Calculations on Np$_3$YK$_4$S$_8$ (R$\bar{3}$m, #166) with r2SCAN+rVV10 yield a V$_{zz}$(Y) of 1.77 ×10²¹ V/m² and an EFG asymmetry parameter η at the Y site of 0.00.
Calculations on GaRhZr$_6$ (R$\bar{3}$, #148) with DFT-r2SCAN yield an optical reflectivity R at 450 nm of 57 %, an optical reflectivity R at 550 nm of 66 %, an optical reflectivity R at 633 nm of 67 % and an optical reflectivity R at 650 nm of 67 %.